HSE06 run on polar orthorhombic ZrO₂ (space group Pca2_1) with 6.25% of the cations replaced by V and 3.12% of the anions replaced by N, no applied stress, one SQS realization with cell contents Zr₃₀V₂O₆₂N₂ (remark: not checked against measurements) finished: calculated energy gap (counting any defect levels) = 3.92 eV
HSE06 run on V_O–N complex near the a-HfO₂/a-SiO₂ interface, 2.7 Å into the a-HfO₂ from interface 1 (remark: one site in one model; includes a wider rearrangement of the stack; a lower structure may be missing; the passivant doesn't stay bonded at the defect; not checked against measurements) finished: N binding energy with E_F at the valence band edge of a-HfO₂ (free-atom reference, positive = bound) = 5.54 eV
LAK with a full core hole on r²SCAN geometries run on amorphous Ga-Zn oxide (Ga:Zn = 5:1), O atom (neighbours Ga at 1.81 Å (which has 4 O), Ga at 1.89 Å (5 O), Ga at 2.03 Å (5 O); 2.26 Å from the defect) at an O vacancy (charge +2; the missing O was bonded to 3 Ga; nearest metals Ga at 2.2 Å, Ga at 2.5 Å, Ga at 2.6 Å, Ga at 3.1 Å and Zn at 3.1 Å), 1 eV broadening, energy scale calibrated to ZnO's measured peak (remark: not checked against measurements; a learned potential made the glass) finished: O K-edge σ_abs at peak 1 of 3 = 0.92 Mb, X-ray absorption cross-section σ at the 2nd of 3 O K-edge peaks = 0.75 Mb, O K-edge absorption cross section at the 3rd of 3 peaks = 0.44 Mb
rev-vdW-DF2//r²SCAN+rVV10 run on Si(100)-(2×1):H with one H per dimer atom, etch step H2O2(g) → H2O (near the surface, with no covalent bond to it) + O (on the site's neighbour Si and a further Si), with the surface's Si-Si and P-Si parted (the first reaction of H2O2 near the Si-Si back bond of (*Si)2(*SiH)SiH; doped with P; P in place of a subsurface Si, two bonds from the site), 1.18 nm² surface cell (remark: not checked against measurements; a state is metallic, and so sensitive to the k-mesh; for very heavy doping, and the dopant's effect is uncertain by about 0.1 eV) finished: energy of the product state with respect to the non-interacting reactants = -3.77 eV
RPBE run on Cu diffusion along the coincidence interface of Ru(0001) with Si-terminated 3C-SiC(111), commensurate 4:3 interface supercell, rotated 30°, SiC strained 1.4%/1.4% (remark: the same calculation in r2SCAN missed its lab check; an idealized interface) finished: substitutional copper energy relative to the most stable copper state there = 0.00 eV, ΔE(Cu_Ru–V_Ru) vs. the lowest-energy Cu configuration there = 1.66 eV
HSE06 run on 4H-silicon carbide, nearest-neighbor Be_{Si}–Mg_{Si} pair, global-minimum configuration found for each charge state (remark: the spin is unsure; its two charges lie on unlike sites or axes; not checked against measurements) finished: ε(−/2−) − E_v = 1.13 eV, dε(-1/-2)/dP, referenced to the VBM = 1 meV/GPa, pressure coefficient of E_C − ε(-1/-2) = 2 meV/GPa
HSE06 run on zinc oxide, Pd_{Zn} center, charge -1, spin 1/2, about Cs symmetry, nucleus: O with 3 Zn at 1.90 to 1.91 Å, 2.61 Å from the atom with the most spin finished: ¹⁷O isotropic hyperfine coupling constant = -2.45 MHz, ¹⁷O dipolar hyperfine coupling T (A∥ = a_iso + 2T) = -1.46 MHz, quadrupolar coupling constant χ of oxygen-17 = 3.07 MHz, η_Q = 0.04, spin density integrated over the atom's Voronoi cell = 0.004 electrons, atomic p spin population ρ_p (PAW sphere) = 0.005 electrons
r²SCAN+rVV10 run on Fe_6 on clean GaN(101̄0), lowest-lying isomer found, unreacted with the support (remark: this method missed its lab check; a larger cell may hold a lower, longer shape; the flat form isn't level) finished: per-atom energy with the bulk metal as zero = 1.31 eV, E_bind per atom, free-atom reference (positive = stable) = 3.58 eV, fragmentation energy, N → 3 + 3 atoms, both fragments adsorbed = 1.61 eV